With HSE06, we obtain for Ge5O16Si3 in P1 (at 3 GPa) a calculated electronic band gap of 6.06 eV.